Relaxed structures from a DFT study of interstitial O near the interface of HfO2 on Si(001)

They can include metastable forms and reference structures, such as a clean host or a free molecule. Learned potentials proposed many of the starting structures, and made any amorphous part.

A periodic cell (H4Hf39O91Si104, charge +1, net moment 1 μB), relaxed in r2SCAN:
238
Lattice="10.8885 0 0 0 10.8885 0 -0.3885 -0.5417 31.6355" pbc="T T T"
O 1.288 9.309 0.109
Si 7.379 8.073 0.32
Si 5.314 10.588 0.391
O 1.787 2.175 0.516
Si 10.537 5.431 0.532
Si 2.332 8.15 0.586
Si 7.361 3.125 0.673
Si 5.681 4.854 0.674
O 10.783 0.556 0.801
Si 9.173 9.142 1.439
Si 0.981 1.352 1.701
Si 6.516 1.229 1.763
Si 3.831 9.438 1.819
Si 3.963 3.942 1.904
Si 9.144 4.104 1.867
Si 1.159 6.605 1.873
Si 6.468 6.643 1.917
Si 8.014 10.699 2.931
Si 2.427 -0.019 3.062
Si 10.608 2.716 3.131
Si 10.56 8.008 3.055
Si 5.194 2.53 3.247
Si 2.555 5.289 3.191
Si 5.156 8.078 3.212
Si 7.899 5.429 3.314
Si 9.275 1.233 4.412
Si 1.056 9.444 4.399
Si 6.621 9.461 4.442
Si 1.13 3.994 4.535
Si 3.786 1.227 4.558
Si 6.548 3.959 4.57
Si 3.818 6.709 4.573
Si 9.318 6.748 4.598
Si 10.638 -0.083 5.823
Si 2.427 8.106 5.843
Si 2.472 2.631 5.908
Si 7.953 2.591 5.859
Si 5.196 5.346 5.917
Si 10.689 5.368 5.91
Si 7.932 8.126 5.887
Si 5.227 10.777 5.851
Si 1.108 1.26 7.23
Si 6.569 1.266 7.243
Si 9.319 3.973 7.22
Si 6.584 6.737 7.233
Si 3.85 9.425 7.204
Si 3.834 3.999 7.285
Si 1.133 6.744 7.278
Si 9.294 9.474 7.253
Si 2.509 -0.081 8.566
Si 7.935 -0.068 8.633
Si 5.227 2.64 8.623
Si 10.673 2.644 8.607
Si 7.968 5.37 8.563
Si 5.206 8.08 8.592
Si 10.654 8.109 8.625
Si 2.498 5.382 8.651
Si 6.615 4.04 9.943
Si 3.84 1.272 9.968
Si 9.316 1.309 9.98
Si 1.133 4 10.001
Si 3.891 6.734 10.004
Si 9.306 6.714 9.978
Si 6.552 9.444 9.978
Si 1.171 9.465 9.958
Si 5.193 -0.071 11.349
Si 10.723 -0.037 11.311
Si 7.984 2.72 11.32
Si 5.27 5.364 11.35
Si 2.53 8.12 11.34
Si 7.906 8.053 11.325
Si 2.51 2.641 11.361
Si 10.684 5.381 11.372
Si 6.552 1.395 12.605
Si 9.32 9.46 12.558
Si 3.906 3.999 12.7
Si 1.211 6.74 12.703
Si 1.165 1.297 12.771
Si 9.336 4.035 12.774
Si 6.592 6.702 12.782
Si 3.854 9.458 12.772
Si 7.968 0.021 13.793
Si 10.667 8.131 13.94
Si 5.249 2.675 14.118
Si 2.627 5.389 14.078
Si 5.202 8.065 14.13
Si 2.522 -0.047 14.18
Si -0.142 2.709 14.152
Si 7.974 5.358 14.188
Si 6.667 9.578 15.15
Si 9.229 1.3 15.288
Si 9.45 6.755 15.402
Si 1.098 9.406 15.42
Si 1.3 4.074 15.513
Si 3.946 1.29 15.565
Si 6.577 4.01 15.592
Si 3.907 6.703 15.629
Si 8.12 8.35 16.435
Si 10.323 10.603 16.57
Si 0.326 5.856 16.702
Si 1.971 7.607 16.65
Si 5.551 -0.014 16.751
Si 7.678 2.287 16.769
Si 2.914 2.961 16.9
Si 5.147 5.201 17.109
O 9.173 9.496 17.221
O 6.637 1.105 17.334
O 6.994 7.662 17.35
O 4.041 4.008 17.608
O 10.595 0.436 18.039
H 8.384 2.837 17.955
O 5.012 9.911 17.993
H 2.156 8.032 18.058
O -0.02 5.416 18.224
O 2.364 2.341 18.318
O 5.744 5.763 18.539
Hf 5.989 8.034 19.031
Hf 9.223 10.266 19.333
O 7.725 9.009 19.429
Hf 1 1.415 19.475
O 3.925 7.943 19.591
O 1.691 10.327 19.582
Hf 3.7 10.047 19.734
O 10.593 2.865 19.829
O 8.095 0.942 19.933
O 8.607 6.184 19.877
O 4.329 1.115 19.972
Hf 10.141 4.886 19.974
O 5.983 3.049 20.071
Hf 3.937 3.221 20.164
O 10.128 8.791 20.332
Hf 6.851 4.999 20.446
O 2.499 4.615 20.477
O 8.52 3.809 20.66
O 5.511 9.791 20.653
O 10.499 0.414 20.83
Hf 6.253 0.99 20.818
O 6.534 7.16 20.752
O 2.087 2.023 21.091
O 4.838 5.112 21.056
Hf 3.352 6.67 21.123
Hf 8.403 7.874 21.185
Hf 9.234 2.059 21.411
Hf 0.871 9.63 21.516
O 0.37 5.303 21.565
O 1.536 7.69 21.575
O 2.953 10.134 21.684
O 7.687 9.923 21.902
O 4.04 2.959 22.236
O 7.345 2.003 22.252
Hf 1.694 3.845 22.29
O 4.448 7.71 22.335
O 6.94 4.964 22.516
O 9.178 6.374 22.453
O -0.205 2.869 22.621
O 5.271 0.535 22.668
Hf 3.245 0.95 22.749
Hf 5.739 9.161 22.732
O 3.045 5.507 22.913
O 10.219 8.761 22.878
Hf 0.2 6.799 23.002
Hf 5.029 4.599 23.188
O 7.449 7.977 23.25
O 1.062 -0.198 23.355
O 9.227 0.85 23.501
O 2.061 2.325 23.73
Hf 8.662 9.806 23.718
Hf 7.905 6.021 24.049
O 0.918 5.085 24.109
Hf 0.237 1.565 24.173
Hf 6.933 1.56 24.203
O 1.682 7.827 24.325
O 5.923 3.278 24.441
O 6.761 10.444 24.421
O 3.367 -0.111 24.528
O 5.812 6.02 24.532
O 5.023 8.696 24.72
Hf 2.668 6.116 24.916
O 10.006 6.667 24.867
O 3.739 4.382 25.045
Hf 1.74 9.68 25.245
O 8.641 4.464 25.465
O 5.328 1.373 25.713
O 0.232 2.91 25.681
O 8.927 9.725 25.735
O 7.726 7.159 25.784
O 0.873 0.516 25.897
O 8.113 1.609 25.916
Hf -0.229 4.885 25.865
Hf 4.859 10.35 25.919
Hf 5.741 7.349 26.035
Hf 4.601 3.142 26.262
O 3.739 6.947 26.432
O 1.497 5.818 26.546
Hf 9.463 7.868 26.509
O 0.407 8.8 26.703
O 3.132 9.565 26.774
Hf 8.071 3.298 27.122
O 6.156 4.078 27.134
O 6.282 9.243 27.056
O 2.746 2.79 27.331
Hf 8.149 -0.101 27.424
Hf 0.751 1.85 27.472
O 9.957 6.16 27.582
O 10.143 3.46 27.796
O 4.637 0.314 28.016
O 9.969 0.527 27.996
O 6.269 6.762 27.987
Hf 2.52 6.719 28.116
O 7.31 1.707 28.239
O 8.997 8.922 28.219
O 3.968 5.36 28.499
O 1.54 0.126 28.569
Hf 0.043 9.65 28.635
Hf 3.224 9.934 28.81
O 8.041 4.45 28.936
O 1.71 8.423 28.97
Hf 6.098 5.083 29.058
O 1.361 5.278 29.072
O 4.333 8.268 29.079
Hf 6.303 8.45 29.14
O 4.896 2.909 29.154
Hf 3.015 3.751 29.193
Hf 10.133 5.014 29.189
O 7.043 10.357 29.266
Hf 5.79 1.113 29.397
O 1.263 2.441 29.467
O 7.057 6.954 30.397
O 4.388 -0.153 30.591
O 5.138 4.918 30.807
H 7.317 2.258 30.853
O 9.659 5.868 30.957
Si 1.232 2.787 31.057
O -0.148 3.664 31.147
H 2.619 6.952 31.062
O 2.55 3.704 31.151
O 5.989 8.858 31.464
Si 10.332 9.532 31.477

A periodic cell (H4Hf39O91Si104, charge +2), relaxed in HSE06:
238
Lattice="10.8885 0 0 0 10.8885 0 -0.3885 -0.5417 31.6355" pbc="T T T"
O 1.158 9.193 0.093
Si 7.506 8.275 0.365
Si 10.871 10.31 0.383
Si 5.259 10.612 0.397
O 1.74 1.907 0.579
Si 10.56 5.36 0.598
Si 7.377 3.158 0.694
Si 5.868 5.032 0.675
Si 2.273 8.139 0.653
Si 3.879 4.192 1.51
Si 9.161 9.356 1.646
Si 6.44 1.281 1.745
Si 0.917 1.078 1.772
Si 3.785 9.454 1.843
Si 9.149 4.063 1.925
Si 1.053 6.662 1.947
Si 6.619 6.778 1.956
Si 4.978 2.615 3.02
Si 7.898 10.812 3.048
Si 10.568 2.593 3.121
Si 2.498 5.304 3.123
Si 5.147 8.094 3.206
Si 10.498 8.063 3.156
Si 2.413 10.819 3.189
Si 7.917 5.438 3.348
Si 3.766 1.294 4.54
Si 9.207 1.26 4.495
Si 1.108 3.947 4.471
Si 6.41 3.993 4.453
Si 3.79 6.704 4.531
Si 1.014 9.432 4.495
Si 6.554 9.48 4.488
Si 9.287 6.757 4.663
Si 7.828 2.642 5.821
Si 5.187 -0.057 5.854
Si 10.581 -0.076 5.874
Si 2.434 2.645 5.908
Si 10.686 5.345 5.885
Si 5.144 5.357 5.895
Si 2.401 8.074 5.856
Si 7.884 8.141 5.916
Si 1.066 1.28 7.236
Si 9.247 3.997 7.178
Si 6.529 6.744 7.229
Si 3.807 9.448 7.185
Si 6.528 1.291 7.253
Si 3.796 4.011 7.279
Si 1.109 6.717 7.283
Si 9.249 9.475 7.285
Si 2.464 -0.074 8.559
Si 7.897 -0.049 8.64
Si 5.184 2.655 8.624
Si 10.606 2.663 8.579
Si 7.929 5.39 8.551
Si 5.162 8.102 8.578
Si 10.625 8.098 8.621
Si 2.471 5.381 8.661
Si 6.585 4.052 9.931
Si 1.136 9.466 9.949
Si 3.802 1.277 9.958
Si 9.282 1.322 9.976
Si 1.082 4.004 9.983
Si 9.27 6.719 9.972
Si 3.859 6.75 9.996
Si 6.512 9.455 9.969
Si 5.158 -0.062 11.339
Si 10.692 -0.03 11.297
Si 2.464 2.643 11.338
Si 7.954 2.734 11.31
Si 5.243 5.379 11.334
Si 2.5 8.13 11.332
Si 7.872 8.064 11.308
Si 10.651 5.387 11.361
Si 9.289 9.467 12.54
Si 6.523 1.403 12.587
Si 3.871 4.004 12.668
Si 1.182 6.744 12.686
Si 1.135 1.3 12.757
Si 9.309 4.042 12.763
Si 6.567 6.712 12.766
Si 3.826 9.466 12.76
Si 7.942 0.029 13.773
Si 10.64 8.136 13.916
Si -0.165 2.715 14.136
Si 5.217 2.685 14.087
Si 2.603 5.393 14.052
Si 5.179 8.073 14.111
Si 2.496 -0.039 14.162
Si 7.951 5.37 14.168
Si 6.646 9.584 15.131
Si 9.209 1.303 15.266
Si 9.432 6.762 15.382
Si 1.075 9.405 15.39
Si 3.928 1.297 15.538
Si 1.285 4.079 15.492
Si 6.551 4.018 15.556
Si 3.888 6.7 15.598
Si 8.109 8.364 16.412
Si 10.31 -0.282 16.548
Si 1.955 7.606 16.612
Si 5.533 -0.005 16.729
Si 7.652 2.296 16.727
Si 0.31 5.859 16.678
Si 2.908 2.971 16.878
Si 5.136 5.208 17.086
O 9.161 9.506 17.202
O 6.611 1.122 17.297
O 6.986 7.689 17.335
O 4.033 4.016 17.582
H 8.353 2.849 17.913
O 10.604 0.425 18.02
H 2.16 8.033 18.017
O 5.005 9.935 17.986
O -0.029 5.417 18.2
O 2.37 2.343 18.297
O 5.745 5.766 18.512
Hf 6.002 8.039 19.024
Hf 9.237 10.254 19.315
O 7.746 8.994 19.43
Hf 1.015 1.408 19.453
O 3.937 7.954 19.587
O 1.706 10.331 19.573
Hf 3.713 10.049 19.729
O 10.61 2.861 19.82
O 8.111 0.926 19.925
O 8.63 6.176 19.885
O 4.331 1.121 19.991
Hf 10.165 4.881 19.959
O 5.986 3.048 20.074
Hf 3.945 3.228 20.153
O 10.143 8.791 20.328
Hf 6.869 5.001 20.437
O 2.519 4.628 20.479
O 8.539 3.806 20.633
O 6.555 7.152 20.736
O 5.527 9.8 20.65
O 10.516 0.412 20.811
Hf 6.265 1.002 20.796
O 4.856 5.116 21.047
O 2.101 2.035 21.073
Hf 3.362 6.671 21.115
Hf 8.427 7.858 21.177
Hf 9.257 2.061 21.381
Hf 0.875 9.626 21.505
O 0.388 5.285 21.569
O 1.546 7.688 21.575
O 2.951 10.142 21.674
O 7.706 9.883 21.907
O 7.375 1.996 22.227
O 4.031 2.982 22.229
Hf 1.722 3.838 22.286
O 4.471 7.702 22.325
O 6.958 4.973 22.51
O 9.205 6.365 22.463
O -0.183 2.85 22.615
O 5.304 0.559 22.659
Hf 3.27 0.949 22.727
Hf 5.766 9.139 22.721
O 3.061 5.528 22.911
O 10.234 8.74 22.873
Hf 0.225 6.787 22.999
Hf 5.044 4.618 23.162
O 7.466 7.95 23.256
O 1.049 -0.22 23.363
O 9.23 0.832 23.517
O 2.08 2.301 23.722
Hf 8.68 9.783 23.711
Hf 6.918 1.519 24.149
O 0.954 5.079 24.126
Hf 7.93 6.02 24.054
Hf 0.249 1.556 24.158
O 1.703 7.805 24.335
O 5.916 3.249 24.401
O 6.757 10.4 24.395
O 3.4 -0.174 24.481
O 5.852 5.977 24.568
O 5.059 8.624 24.733
Hf 2.693 6.116 24.932
O 10.033 6.645 24.877
O 3.739 4.372 25
Hf 1.751 9.668 25.231
O 8.678 4.436 25.499
O 5.306 1.32 25.633
O 0.223 2.89 25.694
O 8.91 9.692 25.731
O 7.767 7.128 25.816
O 0.958 0.548 25.88
O 8.067 1.557 25.909
Hf -0.191 4.879 25.859
Hf 4.885 10.293 25.878
Hf 4.614 3.093 26.144
Hf 5.79 7.311 26.071
O 3.779 6.886 26.483
Hf 9.525 7.876 26.516
O 1.536 5.791 26.584
O 0.421 8.849 26.673
O 3.168 9.536 26.75
Hf 8.126 3.227 27.1
O 6.146 3.921 27.119
O 6.295 9.205 27.072
Hf 8.162 -0.139 27.418
O 2.811 2.804 27.399
Hf 0.756 1.792 27.466
O 10.025 6.149 27.599
O 10.003 0.536 27.895
O 10.199 3.399 27.855
O 4.656 0.329 28.001
O 6.289 6.701 28.053
Hf 2.559 6.678 28.155
O 9.045 8.932 28.215
O 7.344 1.672 28.268
O 1.583 0.135 28.536
O 3.979 5.287 28.566
Hf 0.045 9.695 28.725
Hf 3.246 9.903 28.763
O 8.073 4.432 28.869
Hf 6.097 4.946 28.973
O 1.707 8.41 28.958
O 4.333 8.239 29.1
Hf 3.031 3.663 29.208
Hf 10.148 4.982 29.168
O 1.433 5.184 29.161
Hf 6.329 8.422 29.174
O 7.037 10.325 29.272
Hf 5.81 1.071 29.395
O 4.923 2.918 29.386
O 1.411 2.4 29.64
O 7.385 7.266 30.468
O 10.222 10.274 30.51
O 4.368 -0.155 30.58
O 5.445 5.121 30.818
H 7.361 2.304 30.885
O 9.682 5.703 30.969
H 2.564 6.918 31.148
Si 1.281 2.605 31.236
O 0.002 3.57 31.366
O 5.942 8.89 31.53
O 2.698 3.407 31.582

A periodic cell (H4Hf39O91Si104, charge +1, net moment 1 μB), relaxed in HSE06:
238
Lattice="10.8885 0 0 0 10.8885 0 -0.3885 -0.5417 31.6355" pbc="T T T"
O 1.208 9.205 0.149
O 1.631 2.003 0.415
Si 7.498 8.267 0.375
Si 0.016 10.306 0.398
Si 5.292 10.65 0.426
Si 10.555 5.394 0.545
Si 7.364 3.145 0.734
Si 5.767 4.938 0.717
Si 2.328 8.137 0.669
Si 0.961 1.163 1.688
Si 9.202 9.319 1.658
Si 6.486 1.273 1.825
Si 3.972 4.013 1.873
Si 9.171 4.085 1.903
Si 1.127 6.606 1.927
Si 6.579 6.739 1.93
Si 3.829 9.467 1.858
Si 2.465 0.005 3.142
Si 10.612 2.624 3.102
Si 10.578 8.036 3.147
Si 7.959 10.788 3.072
Si 2.548 5.296 3.212
Si 5.179 8.095 3.224
Si 5.173 2.6 3.264
Si 7.94 5.45 3.337
Si 9.273 1.268 4.496
Si 1.13 3.949 4.512
Si 1.083 9.464 4.463
Si 6.598 9.469 4.508
Si 3.816 1.269 4.604
Si 6.556 4 4.585
Si 3.828 6.723 4.578
Si 9.331 6.756 4.654
Si 5.233 -0.084 5.899
Si 10.64 -0.075 5.87
Si 2.47 2.642 5.936
Si 7.948 2.637 5.9
Si 10.712 5.348 5.911
Si 5.198 5.369 5.934
Si 2.45 8.114 5.873
Si 7.933 8.133 5.926
Si 9.325 3.998 7.248
Si 3.853 9.443 7.235
Si 1.11 1.273 7.26
Si 6.581 1.287 7.275
Si 3.838 4.014 7.298
Si 1.147 6.737 7.284
Si 6.58 6.749 7.261
Si 9.297 9.479 7.285
Si 2.506 -0.073 8.588
Si 5.226 2.653 8.638
Si 10.672 2.655 8.625
Si 7.97 5.387 8.583
Si 5.208 8.095 8.614
Si 10.661 8.102 8.632
Si 7.942 -0.057 8.656
Si 2.506 5.39 8.667
Si 3.841 1.281 9.979
Si 9.32 1.318 9.996
Si 1.135 4.009 10.01
Si 6.617 4.049 9.952
Si 3.893 6.744 10.016
Si 9.309 6.723 9.991
Si 1.169 9.465 9.966
Si 6.555 9.455 9.992
Si 10.723 -0.036 11.315
Si 7.984 2.727 11.325
Si 2.529 8.125 11.345
Si 7.907 8.06 11.329
Si 5.191 -0.064 11.355
Si 2.507 2.645 11.363
Si 5.271 5.371 11.353
Si 10.684 5.385 11.377
Si 6.55 1.401 12.602
Si 9.318 9.464 12.558
Si 3.904 4.002 12.693
Si 1.21 6.743 12.701
Si 1.164 1.298 12.769
Si 9.335 4.038 12.773
Si 6.593 6.706 12.78
Si 3.851 9.462 12.77
Si 7.964 0.023 13.783
Si 10.663 8.13 13.93
Si -0.145 2.708 14.144
Si 5.245 2.678 14.105
Si 2.624 5.389 14.065
Si 5.198 8.066 14.12
Si 2.518 -0.046 14.173
Si 7.973 5.36 14.18
Si 6.661 9.579 15.136
Si 9.226 1.298 15.273
Si 9.448 6.757 15.389
Si 1.094 9.401 15.403
Si 3.944 1.292 15.545
Si 1.297 4.075 15.496
Si 6.571 4.012 15.573
Si 3.904 6.697 15.607
Si 8.113 8.35 16.417
Si 1.968 7.598 16.622
Si 10.317 10.595 16.552
Si 5.543 -0.013 16.732
Si 7.669 2.286 16.74
Si 0.321 5.853 16.685
Si 2.911 2.961 16.878
Si 5.14 5.198 17.089
O 9.167 9.492 17.2
O 6.627 1.11 17.299
O 6.985 7.671 17.329
O 4.034 4.009 17.573
H 8.37 2.832 17.928
O 10.594 0.418 18.019
H 2.168 8.023 18.026
O 5.006 9.92 17.975
O -0.03 5.412 18.202
O 2.358 2.333 18.286
O 5.738 5.759 18.513
Hf 5.99 8.025 19.02
Hf 9.225 10.249 19.314
O 7.732 8.987 19.418
Hf 1.003 1.404 19.452
O 3.926 7.94 19.575
O 1.694 10.322 19.561
Hf 3.701 10.039 19.721
O 10.589 2.851 19.802
O 8.093 0.919 19.916
O 8.61 6.164 19.874
O 4.326 1.108 19.969
Hf 10.144 4.87 19.956
O 5.975 3.038 20.072
Hf 3.935 3.215 20.169
O 10.126 8.78 20.32
Hf 6.853 4.987 20.445
O 2.5 4.613 20.471
O 8.523 3.796 20.639
O 5.512 9.783 20.638
O 6.539 7.142 20.731
O 10.501 0.402 20.797
Hf 6.25 0.977 20.797
O 4.836 5.103 21.044
O 2.088 2.019 21.066
Hf 3.345 6.661 21.111
Hf 8.406 7.855 21.172
Hf 9.235 2.044 21.38
Hf 0.867 9.614 21.493
O 0.367 5.285 21.555
O 1.53 7.677 21.562
O 2.949 10.121 21.658
O 7.681 9.889 21.891
O 7.352 1.98 22.225
O 4.013 2.965 22.227
Hf 1.698 3.835 22.284
O 4.452 7.693 22.318
O 9.177 6.365 22.449
O 6.935 4.961 22.51
O 5.271 0.535 22.65
O -0.2 2.845 22.589
Hf 3.235 0.928 22.731
Hf 5.741 9.137 22.725
O 3.037 5.515 22.901
O 10.219 8.745 22.864
Hf 0.196 6.782 22.994
Hf 5.02 4.609 23.171
O 7.446 7.957 23.241
O 1.067 -0.214 23.32
O 9.227 0.819 23.478
O 2.06 2.3 23.711
Hf 8.657 9.78 23.703
Hf 0.23 1.541 24.134
O 0.916 5.073 24.105
Hf 7.902 6.02 24.051
Hf 6.888 1.52 24.155
O 1.675 7.803 24.315
O 5.872 3.232 24.39
O 6.74 10.401 24.388
O 3.374 -0.172 24.492
O 5.824 5.982 24.553
O 5.035 8.627 24.729
Hf 2.655 6.104 24.918
O 9.997 6.649 24.864
O 3.719 4.372 25.001
Hf 1.73 9.654 25.238
O 8.626 4.448 25.442
O 0.199 2.887 25.642
O 5.297 1.315 25.653
O 8.898 9.7 25.716
O 0.885 0.508 25.84
O 7.729 7.134 25.805
O 8.056 1.58 25.88
Hf -0.25 4.866 25.857
Hf 4.858 10.29 25.889
Hf 5.75 7.301 26.077
Hf 4.559 3.08 26.169
O 1.478 5.799 26.543
O 3.73 6.891 26.463
Hf 9.486 7.873 26.512
O 0.405 8.812 26.677
O 3.14 9.524 26.757
Hf 8.054 3.264 27.074
O 6.098 3.991 27.073
O 6.268 9.2 27.058
O 2.738 2.77 27.297
Hf 8.135 -0.118 27.4
Hf 0.709 1.813 27.42
O 9.952 6.152 27.585
O 10.11 3.464 27.741
O 9.962 0.54 27.888
O 4.62 0.322 27.995
Hf 2.47 6.696 28.122
O 6.236 6.709 28.056
O 7.303 1.697 28.227
O 9.004 8.94 28.202
O 1.556 0.129 28.498
O 3.902 5.347 28.582
Hf 0.019 9.703 28.705
Hf 3.222 9.917 28.778
O 8.001 4.43 28.878
Hf 6.01 4.94 28.983
O 1.687 8.424 28.972
Hf 2.928 3.699 29.148
O 1.328 5.234 29.072
O 4.346 8.298 29.141
O 4.873 2.939 29.197
Hf 10.074 4.985 29.171
Hf 6.327 8.44 29.166
O 7.012 10.361 29.238
Hf 5.769 1.107 29.37
O 1.172 2.426 29.418
O 7.319 7.239 30.473
O 10.226 10.214 30.511
O 4.395 -0.102 30.614
O 5.362 4.993 30.842
H 7.291 2.267 30.909
Si 1.191 2.68 31.028
O 9.659 5.799 30.965
O 2.568 3.51 31.128
H 2.614 6.955 31.142
O -0.126 3.625 31.188
O 5.995 8.945 31.558

A periodic cell (H4Hf39O91Si104, charge +1, net moment 1 μB), relaxed in HSE06:
238
Lattice="10.8885 0 0 0 10.8885 0 -0.3885 -0.5417 31.6355" pbc="T T T"
O 1.144 9.145 0.13
O 1.73 1.675 0.259
O 0.976 4.116 0.334
Si 7.483 8.273 0.371
Si 10.855 10.256 0.414
Si 5.288 10.671 0.41
Si 7.366 3.116 0.741
Si 5.759 4.887 0.683
Si 10.76 5.262 0.702
Si 2.291 8.129 0.695
Si 0.995 1.085 1.646
Si 9.161 9.312 1.694
Si 6.473 1.268 1.84
Si 3.826 9.464 1.837
Si 3.962 4.049 1.922
Si 9.197 4.029 1.907
Si 6.554 6.714 1.883
Si 1.099 6.692 2.052
Si 10.649 2.578 3.074
Si 7.943 10.792 3.097
Si 2.469 -0.022 3.152
Si 5.175 8.08 3.202
Si 10.542 8.09 3.225
Si 5.161 2.602 3.276
Si 2.538 5.333 3.264
Si 7.941 5.435 3.295
Si 9.3 1.258 4.496
Si 1.124 3.935 4.51
Si 1.082 9.482 4.509
Si 6.583 9.454 4.51
Si 3.806 1.262 4.61
Si 6.561 4.005 4.577
Si 3.843 6.736 4.607
Si 9.3 6.739 4.661
Si 5.225 -0.092 5.902
Si 10.64 -0.067 5.905
Si 2.465 2.639 5.942
Si 7.96 2.635 5.887
Si 10.7 5.335 5.908
Si 5.21 5.369 5.944
Si 2.451 8.116 5.896
Si 7.916 8.123 5.936
Si 1.108 1.283 7.283
Si 6.586 1.283 7.264
Si 3.84 4.01 7.298
Si 9.319 3.995 7.255
Si 1.141 6.725 7.284
Si 6.575 6.747 7.283
Si 3.85 9.447 7.253
Si 9.292 9.468 7.292
Si 2.503 -0.069 8.603
Si 5.23 2.647 8.635
Si 10.667 2.661 8.639
Si 7.97 5.384 8.594
Si 5.202 8.096 8.629
Si 10.659 8.093 8.637
Si 7.939 -0.06 8.657
Si 2.505 5.384 8.669
Si 3.845 1.282 9.985
Si 9.316 1.314 10.001
Si 1.135 4.011 10.02
Si 6.615 4.044 9.956
Si 3.887 6.74 10.023
Si 9.31 6.719 10.001
Si 1.166 9.461 9.97
Si 6.554 9.456 10
Si 10.72 -0.039 11.32
Si 7.981 2.724 11.33
Si 7.906 8.059 11.335
Si 5.191 -0.064 11.362
Si 2.508 2.645 11.369
Si 5.269 5.367 11.357
Si 10.685 5.385 11.387
Si 2.525 8.123 11.351
Si 6.549 1.401 12.609
Si 9.317 9.463 12.564
Si 3.903 4.001 12.7
Si 1.209 6.744 12.709
Si 1.163 1.296 12.772
Si 9.334 4.036 12.777
Si 6.592 6.704 12.783
Si 3.85 9.461 12.774
Si 7.963 0.023 13.788
Si 10.663 8.131 13.936
Si -0.145 2.707 14.147
Si 5.244 2.678 14.111
Si 2.623 5.39 14.071
Si 5.197 8.065 14.122
Si 2.518 -0.047 14.176
Si 7.972 5.358 14.183
Si 6.661 9.577 15.139
Si 9.225 1.298 15.277
Si 9.448 6.755 15.392
Si 1.095 9.401 15.408
Si 3.944 1.29 15.549
Si 1.296 4.075 15.499
Si 6.572 4.012 15.578
Si 3.904 6.698 15.611
Si 8.113 8.348 16.419
Si 1.968 7.598 16.627
Si 10.318 10.594 16.552
Si 5.543 -0.016 16.735
Si 7.668 2.285 16.744
Si 0.321 5.853 16.689
Si 2.911 2.962 16.877
Si 5.139 5.199 17.092
O 9.168 9.491 17.201
O 6.627 1.107 17.301
O 6.986 7.666 17.33
O 4.032 4.01 17.573
H 8.37 2.83 17.933
O 10.595 0.419 18.02
H 2.168 8.022 18.032
O 5.007 9.915 17.978
O -0.03 5.415 18.206
O 2.354 2.333 18.283
O 5.733 5.761 18.518
Hf 5.989 8.022 19.018
Hf 9.225 10.252 19.312
O 7.729 8.99 19.414
Hf 1.002 1.411 19.451
O 3.928 7.939 19.584
O 1.696 10.326 19.561
Hf 3.702 10.041 19.724
O 10.589 2.857 19.8
O 8.093 0.924 19.91
O 8.605 6.169 19.871
O 4.331 1.109 19.963
Hf 10.141 4.877 19.96
O 5.978 3.042 20.062
Hf 3.942 3.215 20.179
O 10.126 8.782 20.316
Hf 6.851 4.987 20.448
O 2.51 4.617 20.482
O 8.522 3.801 20.642
O 5.511 9.788 20.644
O 6.535 7.143 20.732
O 10.502 0.406 20.793
Hf 6.252 0.973 20.791
O 2.094 2.025 21.063
O 4.843 5.101 21.061
Hf 3.366 6.665 21.128
Hf 8.401 7.862 21.165
Hf 9.232 2.046 21.378
Hf 0.871 9.622 21.49
O 0.372 5.303 21.55
O 1.545 7.686 21.573
O 2.951 10.131 21.66
O 7.679 9.903 21.882
O 7.339 1.987 22.215
O 4.031 2.952 22.233
Hf 1.696 3.845 22.277
O 4.451 7.714 22.331
O 9.18 6.378 22.441
O 6.937 4.952 22.517
O -0.201 2.861 22.573
O 5.267 0.534 22.662
Hf 3.228 0.935 22.739
Hf 5.742 9.157 22.734
O 3.07 5.496 22.926
O 10.228 8.761 22.858
Hf 0.203 6.804 22.992
Hf 5.032 4.588 23.202
O 7.451 7.976 23.237
O 1.07 -0.206 23.318
O 9.235 0.826 23.436
O 2.054 2.312 23.696
Hf 8.662 9.794 23.692
Hf 7.899 6.033 24.032
Hf 6.865 1.52 24.135
Hf 0.225 1.551 24.112
O 0.933 5.096 24.086
O 1.681 7.812 24.333
O 5.885 3.235 24.43
O 6.753 10.406 24.387
O 3.343 -0.149 24.518
O 5.803 6.021 24.525
O 5.024 8.664 24.74
Hf 2.684 6.104 24.925
O 10.008 6.688 24.856
O 3.728 4.36 25.104
O 8.657 4.467 25.348
Hf 1.696 9.661 25.251
O 0.214 2.906 25.59
O 5.296 1.326 25.69
O 8.906 9.705 25.704
O 0.82 0.51 25.849
O 8.073 1.589 25.828
Hf -0.234 4.889 25.806
O 7.73 7.129 25.805
Hf 4.802 10.31 25.917
Hf 5.76 7.329 26.064
Hf 4.597 3.087 26.293
O 1.495 5.817 26.543
O 3.74 6.943 26.459
Hf 9.477 7.881 26.525
O 0.392 8.822 26.715
O 3.077 9.558 26.795
O 6.18 4.172 26.923
Hf 8.035 3.304 26.971
O 6.265 9.24 27.053
O 2.575 2.764 27.309
Hf 8.088 -0.097 27.351
Hf 0.636 1.833 27.403
O 10.074 3.469 27.605
O 9.961 6.147 27.561
O 9.903 0.555 27.899
O 4.555 0.34 27.983
O 7.242 1.744 28.134
Hf 2.489 6.792 28.105
O 6.227 6.771 28.062
O 8.957 8.964 28.199
O 1.499 0.243 28.6
O 3.881 5.42 28.6
O 4.844 3.007 28.694
Hf -0.034 9.752 28.727
O 8.006 4.427 28.806
Hf 3.17 9.975 28.833
Hf 6.015 4.955 28.889
Hf 2.818 3.767 29.035
O 1.665 8.497 29.002
Hf 10.121 4.888 29.071
O 1.347 5.306 29.063
O 4.326 8.356 29.13
O 6.952 -0.444 29.205
Hf 6.32 8.492 29.172
Hf 5.721 1.183 29.298
O 0.793 2.719 29.52
O 7.351 7.269 30.468
O 10.143 10.171 30.534
O 4.405 -0.061 30.603
O 2.918 2.916 30.817
O 5.391 4.796 30.758
H 7.214 2.241 30.891
O 9.833 5.365 30.957
Si 1.372 2.509 31.069
H 2.562 6.886 31.191
O 5.989 8.961 31.53
